Simulation summary

Si4TaTi (010) [#38], 5.3 Å film by PBE => mean nearest-neighbor separation 2.496 Å, separation of the film's two opposite outermost atomic planes 3.836 Å, minimum atomic pair distance r_min 2.377 Å
AuSbS2 [P4mm], sheet, 1 layer by PBE+D3(BJ) => mean nearest-neighbor separation 2.496 Å, thickness d from the bottommost to the topmost atom 1.359 Å, unit-cell parameter a 4.850 Å
sodium hexachloroniobate [#14], free-standing 2D crystal, 1 layer by PBE+D3(BJ) => mean nearest-neighbor separation 2.417 Å, thickness d from the bottommost to the topmost atom 9.373 Å, unit-cell parameter a 6.363 Å, length of lattice vector b 6.784 Å
Pt2SSe3 [#6], free-standing 2D crystal, 2 layers by rev-vdW-DF2 => mean nearest-neighbor separation 2.470 Å, thickness d from the bottommost to the topmost atom 7.861 Å, average spacing between neighboring layers 5.140 Å
CaF4Zn (010) [#65], 3.5 Å film by PBEsol => mean nearest-neighbor separation 2.095 Å, separation of the film's two opposite outermost atomic planes 2.449 Å, minimum atomic pair distance r_min 2.074 Å
1T-CNb2S2, free-standing 2D crystal, 1 layer by PBE+D3(BJ) => mean nearest-neighbor separation 2.327 Å, thickness d from the bottommost to the topmost atom 5.668 Å, unit-cell parameter a 3.242 Å
tetragonal zirconium oxysulfide (100) [#129], 3.6 Å film by r²SCAN => mean nearest-neighbor separation 2.265 Å, separation of the film's two opposite outermost atomic planes 2.910 Å, minimum atomic pair distance r_min 2.105 Å
ReSTe [#160], free-standing 2D crystal, 3 layers by PBE+D3(BJ) => mean nearest-neighbor separation 2.504 Å, thickness d from the bottommost to the topmost atom 16.96 Å, average spacing between neighboring layers 6.707 Å
CoPW (100) [#62], 8.7 Å film by PBE => mean nearest-neighbor separation 2.272 Å, separation of the film's two opposite outermost atomic planes 8.437 Å, minimum atomic pair distance r_min 2.159 Å
PtRh (110) [#123], 5.8 Å film by PBEsol => mean nearest-neighbor separation 2.675 Å, separation of the film's two opposite outermost atomic planes 3.722 Å, minimum atomic pair distance r_min 2.674 Å
ferroelectric lithium niobate (11-20), 7.7 Å film by r²SCAN => mean nearest-neighbor separation 1.873 Å, separation of the film's two opposite outermost atomic planes 7.943 Å, minimum atomic pair distance r_min 1.754 Å
CdHgSSe (11-20) [#160], 8.6 Å film by PBE => mean nearest-neighbor separation 2.559 Å, separation of the film's two opposite outermost atomic planes 7.184 Å, minimum atomic pair distance r_min 2.510 Å
CuO2Sn [#99], free-standing 2D crystal, 2 layers by rVV10 => mean nearest-neighbor separation 2.040 Å, thickness d from the bottommost to the topmost atom 5.996 Å
Sr2CuO4 [I4/mmm], (001) surface, 18.1 Å film by LDA => mean nearest-neighbor separation 2.053 Å, separation of the film's two opposite outermost atomic planes 15.81 Å, minimum atomic pair distance r_min 1.888 Å
Mn2CoAu [P4/mmm], (110) surface, 6.3 Å film by PBEsol (remark: not the ground state) => mean nearest-neighbor separation 2.506 Å, separation of the film's two opposite outermost atomic planes 4.189 Å, minimum atomic pair distance r_min 2.364 Å
scandium oxide (0001) [#164], 16.7 Å film by r²SCAN => mean nearest-neighbor separation 2.113 Å, separation of the film's two opposite outermost atomic planes 15.35 Å, minimum atomic pair distance r_min 2.035 Å
NiPtSi2 (100) [#31], 3.5 Å film by PBEsol => mean nearest-neighbor separation 2.235 Å, separation of the film's two opposite outermost atomic planes 1.768 Å, minimum atomic pair distance r_min 2.189 Å
C2HfNb (110) [#123], 9.1 Å film by r²SCAN => mean nearest-neighbor separation 2.197 Å, separation of the film's two opposite outermost atomic planes 6.852 Å, minimum atomic pair distance r_min 2.057 Å
Al5As3P2 (100) [#44], 7.9 Å film by PBEsol => mean nearest-neighbor separation 2.375 Å, separation of the film's two opposite outermost atomic planes 6.535 Å, minimum atomic pair distance r_min 2.331 Å
rock-salt HfN [Fm-3m], (110) surface, 4.8 Å film by PBE => mean nearest-neighbor separation 2.213 Å, separation of the film's two opposite outermost atomic planes 3.065 Å, minimum atomic pair distance r_min 2.208 Å
N3Ti2Zr (10-10) [#164], 5.3 Å film by PBEsol => mean nearest-neighbor separation 1.943 Å, separation of the film's two opposite outermost atomic planes 4.147 Å, minimum atomic pair distance r_min 1.904 Å
SeSn5Te4 (11-20) [#166], 6.6 Å film by PBEsol => mean nearest-neighbor separation 2.915 Å, separation of the film's two opposite outermost atomic planes 4.374 Å, minimum atomic pair distance r_min 2.745 Å
AsNb2P (010) [#7], 4.8 Å film by PBEsol => mean nearest-neighbor separation 2.509 Å, separation of the film's two opposite outermost atomic planes 4.028 Å, minimum atomic pair distance r_min 2.433 Å
C49 hafnium disilicide (001), 7.3 Å film by PBEsol => mean nearest-neighbor separation 2.512 Å, separation of the film's two opposite outermost atomic planes 5.701 Å, minimum atomic pair distance r_min 2.388 Å